Simulation summary

Formula  Space group  Case  Theory  Remark  ¹⁷O Fermi contact term [MHz]  Oxygen-17 anisotropic hyperfine constant b, defined by A∥ = a + 2b [MHz]
alpha-quartz SiO2  P3221  (V_O + Mg_Si) complex, charge +1, spin 1/2, about C1 symmetry, nucleus: O with 1 Si at 1.67 Å and 1 Mg at 1.96 Å, with the most spin  r²SCAN on HSE06 geometries  HSE06, which gave the structure, may spread the hole too far; in a test radical the isotropic part was over 25% off the all-electron value  -78.5  -105